| formula | space group | theory | result |
|---|---|---|---|
| Mo2Rh3Ir3 | Amm2 | r2SCAN | resistivity times mean free path along worst axis 11.2 ×10⁻¹⁶ Ω m² |
| Br8 Mn2 Rb1 Tl1 | No. 147 | r2SCAN+U+rVV10 | formation energy -1.10 eV per atom |
| KVMo2O8 | C2/c | r2SCAN+U | site moments (V) 1.48 μB; site moments (Mo) 0.04 μB |
| Co1 Mn1 O6 Pt1 | No. 163 | r2SCAN+U | net magnetic moment 0.22 μB per atom |
| Al3 Ni4 Zr1 | No. 166 | r2SCAN | mean Bader basin volume (Zr) 13.8 Å³; mean Bader basin volume (Ni) 18.1 Å³; mean Bader basin volume (Al) 6.3 Å³ |
| Br6 In1 Pb1 Sb1 | No. 163 | r2SCAN+rVV10 | quadrupole coupling size (Br) 152 MHz; highest NQR line (Br) 87.8 MHz |
| LaAgAu | Pmma | r2SCAN | states at Fermi level with spin-orbit coupling 0.69 per eV per atom |
| Cu2 Pd1 Pt8 | No. 12 | r2SCAN | unscreened plasma energy of free electrons 3.63 eV; least unscreened plasma energy over polarisations 3.46 eV; plasmonic quality −ε1/ε2 at 633 nm 0.91; sunlight absorbed by an opaque piece 23 %; daylight through a 10 nm film 18 %; width of hyperbolic range 0.00 eV |
| Sc2Ni2Au | P4/mbm | r2SCAN | interband ε2 (3 eV) 14; interband ε2 (5 eV) 7.2 |
| I1 Ni1 O6 Sr1 | No. 5 | r2SCAN | field gradient Vzz (Sr) -6.69 ×10²¹ V/m²; field gradient's asymmetry (Sr) 0.11; quadrupole coupling size (Sr) 49.3 MHz; highest NQR line (Sr) 8.21 MHz; field gradient Vzz (Ni) -8.60 ×10²¹ V/m²; field gradient's asymmetry (Ni) 0.12 |
| Cl1 Ga1 O2 Sr1 | No. 12 | r2SCAN | electrons per atom (filled shells, Cl 3p) 5.7; band centre from the valence band top (filled shells, Cl 3p) -1.94 eV |
| Cs2 Te3 Zr1 | No. 63 | r2SCAN+rVV10 | field gradient Vzz (Cs) 5.93 ×10²¹ V/m²; field gradient's asymmetry (Cs) 0.67; quadrupole coupling size (Cs) 0.492 MHz; highest NQR line (Cs) 0.100 MHz; field gradient Vzz (Zr) -3.47 ×10²¹ V/m²; field gradient's asymmetry (Zr) 0.80 |